Formula	Symmetry	Functional	Closest Ti–Ge contact distance [Å]	Closest Ge–Ge contact distance [Å]
Ti6Ge5	Ibam	r²SCAN	2.49	2.61